First-principles data

* Sr2TlInBr2Cl4 (space group P1): r2SCAN mean Cl–neighbor distance (4 nearest neighbors) 3.072 Å